First-principles data

| Compound | Space group | Case | Functional | Remark | Result | experiment |
|---|---|---|---|---|---|---|
| Cl₈HfZr | P2 | biaxially strained by +0.75% in the (001) plane | r²SCAN+D3(BJ) | - | theoretical direct gap Eg,dir 4.023 eV | - |
| LiAlF4 | Cmmm | - | SevenNet-0+D3(BJ) (machine-learned potential) | - | E_form -3.35 eV atom⁻¹ | - |
| α-Hf | - | - | PBE | - | DOS within ~0.2 eV of EF 0.797 states/eV per atom; Voigt–Reuss–Hill shear modulus 55.46 GPa; Hill Young's modulus EH 142.2 GPa; elastic tensor component C11 180.1 GPa; elastic tensor component C12 73.62 GPa; elastic tensor component C13 68.43 GPa | shear modulus 56 GPa (293 K), Young's modulus 140 GPa (298 K), C11 181.1 GPa (single crystal, 298 K), C12 77.2 GPa (single crystal, 298 K), C13 66 GPa (hcp, single crystal, 173 K, contains 4.1 mass% Zr) |
| Nb4TaN5 | P-6m2 | +2% uniaxial strain along [0001] | RPBE | - | DOS within ~0.2 eV of EF 0.075 states/eV per atom | - |
| VNb2CN2 | C2 | - | PET-MAD-S 1.6 (machine-learned potential) | - | E_form -1.03 eV atom⁻¹ | - |
| GeMg₂N₄Sn | Pc | +1.5% biaxial strain parallel to (100), zero out-of-plane strain | PBE | - | mean distance to the closest neighbouring atom 1.999 Å; shortest center-to-vertex distance in the Sn coordination polyhedron 2.072 Å; first-shell Sn bond distance (max.) 2.110 Å | - |
| GeSi2N4 | Pm | - | PBEsol | - | cell parameter a 7.741 Å; lattice parameter b 2.967 Å; unit-cell edge length c 7.770 Å; ρ_calc 3.958 g/cc; mean distance to the closest neighbouring atom 1.749 Å; conventional unit cell angle β 119.7 degrees | - |
| Al3NPAs | P3m1 | - | MACE-MPA-0 (machine-learned potential) | - | elastic tensor component C44 33.75 GPa; ν (Hill average) 0.343; Vickers hardness HV from an empirical formula 5.080 GPa; longitudinal wave velocity of the polycrystalline aggregate 6.710 km s⁻¹; transverse elastic wave velocity in the polycrystal 3.278 km s⁻¹; elastic Debye temperature θD 420.2 K | - |
| AlIn₄P₅ | R3m | - | SevenNet-0+D3(BJ) (machine-learned potential) | - | lowest optical phonon frequency at Γ (imaginary shown as negative) 40.04 cm^-1 | - |
| TiW2MoS8 | P3m1 | - | PBE+D3(BJ) | - | E_form -1.05 eV atom⁻¹ | - |
| GeSi5N8 | Pm | -2% biaxial strain in the (010) plane | HSE06+D3(BJ) | - | theoretical direct gap Eg,dir 5.695 eV | - |
| Ni5Cu3In4 | P3m1 | - | LAK | doubtful: it includes the strain energy of another functional's geometry | E_form 0.07 eV atom⁻¹ | - |
| Cu2GaAlS4 | I-4 | +0.75% biaxial strain in the (001) plane | PBE | - | cell parameter a 5.413 Å; unit-cell edge length c 10.53 Å; ρ_calc 3.789 g/cc; mean distance to the closest neighbouring atom 2.307 Å; shortest center-to-vertex distance in the S coordination polyhedron 2.291 Å; first-shell S bond distance (max.) 2.338 Å | - |
| C₂NbSi | P4̄m2 | - | PBE | - | incompressibility 187 GPa | - |
| GaIn2Sb2As | P3m1 | - | HSE06 | - | theoretical energy band gap 0.00 eV | - |
| Ge₃N₈Si₃ | Pm | biaxially strained by -0.75% in the (100) plane | BLYP | - | theoretical energy band gap 3.52 eV | - |
| N₂TaZr | P3m1 | - | PBE | - | E_form -0.97 eV atom⁻¹ | - |
| NiAs-type MoN | P63/mmc | +1.5% biaxial strain in the (0001) plane | PBE | - | DOS within ~0.2 eV of EF 0.492 states/eV per atom; mean magnitude of the group velocity on the Fermi surface 6.677 10⁵ m/s; strain energy Es 8.628 meV per atom; mean in-plane stress σ∥ (positive = tensile) 9.222 GPa | - |
| B2 AlNi | Pm3̄m | - | PBEsol | - | elastic tensor component C44 129.4 GPa; ν (Hill average) 0.305; longitudinal wave velocity of the polycrystalline aggregate 6.781 km s⁻¹; transverse elastic wave velocity in the polycrystal 3.592 km s⁻¹; elastic Debye temperature θD 526.4 K | C44 112 GPa (B2, single crystal, 298 K), Poisson's ratio 0.313 (298 K) |
| Cr₃Fe₃Ir₂ | P6̄m2 | - | SevenNet-l3i5 (machine-learned potential) | - | lowest optical phonon frequency at Γ (imaginary shown as negative) 44.44 cm^-1 | - |
| Hf3ZrN2 | Amm2 | -1.2% uniaxial strain along [001] | PET-MAD-S 1.6 (machine-learned potential) | - | strain energy Es 2.014 meV per atom; uniaxial stress (tension positive) -3.651 GPa | - |
| Er₂Mn₁₂P₇ | P6̄ | - | PBE | - | cell parameter a 9.263 Å; unit-cell edge length c 3.586 Å | - |
| D022 Al₃Ta | I4/mmm | under uniaxial strain of +2% in the [001] direction, other dimensions fixed | EAM (force field) | without LO-TO splitting | highest optical phonon frequency at Γ 273 cm^-1 | - |
| CGe₃Si₄ | Amm2 | uniaxial strain ε = +1.6% along [010] | PBE+D3(BJ) | doubtful | DOS within ~0.2 eV of EF 0.113 states/eV per atom | - |
| CaSe₆SrW₂ | P4/mmm | - | AM05 | doubtful: it includes the strain energy of another functional's geometry | E_form -0.49 eV atom⁻¹ | - |
| As₄Au₆K₃Na₃ | Cm | - | PET-OMat-S (machine-learned potential) | - | incompressibility 22 GPa | - |
| PtS₂ | - | ultrathin sheet, under an in-plane biaxial strain of +4.8% | PBE | without LO-TO splitting | highest optical phonon frequency at Γ 310 cm^-1 | - |
| NbO₅Ta | C2/m | at 1.5 GPa | r2SCAN | - | theoretical energy band gap 2.33 eV | - |
| InMgRuZr | P4mm | - | PET-MAD-S 1.6 (machine-learned potential) | - | incompressibility 83 GPa | - |
| AsGa₄P₂Sb | Pmm2 | biaxially strained by -1% in the (100) plane | GFN1-xTB (tight binding) | - | strain energy Es 1.942 meV per atom; mean in-plane stress σ∥ (positive = tensile) -1.293 GPa | - |
| In3GaTe2Se2 | P3m1 | +1.6% uniaxial strain along [11-20] | HSEsol | doubtful: the gap is so narrow that the bands may be crossed or inverted | theoretical direct gap Eg,dir 0.105 eV | - |
| AlCo | P3̄m1 | - | r2SCAN | - | DOS within ~0.2 eV of EF 0.570 states/eV per atom; spin polarisation near the Fermi level -49.07 %; maximum spin magnetic moment on a single atom 2.029 Bohr magnetons | - |